## Ca2TiMnO6 (Fm-3m), using the Sr2TiMnO6 cell parameters
PBEsol+U results
maximum spin magnetic moment on a single atom: 2.920 μB

## rock-salt chromium(III) nitride (Fm-3m)
PET-OMat-S (machine-learned potential) results
remark: not the ground state
longitudinal acoustic velocity (polycrystalline average): 7.820 km/s
isotropic aggregate V_S: 4.672 km/s
Debye temperature from elastic constants: 745.8 K

## RuCo (R-3m)
DFT (PBEsol) results
remark: not the ground state
formation energy per atom: 0.19 eV per atom

## Zn2GeHfO6 (R3)
MACE-MPA-0+D3(BJ) (machine-learned potential) results
remark: without LO-TO splitting
highest Γ-point phonon frequency: 657 cm^-1

## Pb4SSeTe2 (Pmm2)
DFT (PBEsol) results
remark: doubtful: it includes the strain energy of another functional's geometry
formation energy per atom: -0.41 eV per atom

## BaSrTa2O6 (P4/mmm)
DFT-LDA results
formation energy per atom: -3.28 eV per atom

## YMgAl (P-62m)
PET-OMat-S (machine-learned potential) results
formation energy per atom: -0.19 eV per atom

## Sc6InN7 (C2/m)
HSE06 hybrid DFT results
theoretical E_g: 1.52 eV

## Bi2O2S (bismuth oxysulphide) (I4/mmm)
HSE06@PBE results
theoretical E_g: 1.52 eV

## BaMgSTe (R3m)
DFT (PBE) results
formation energy per atom: -1.40 eV per atom

## ordered Sn0.125Si0.875 (Pm), -1.5% (001) biaxial strain
DFT (PBE) results
strain energy per atom: 4.602 meV atom⁻¹
mean in-plane normal stress in the tension-positive convention: -2.276 GPa

## ErCo4Ge2 (P4_2/mnm)
DFT (PBE) results
formation energy per atom: -0.39 eV per atom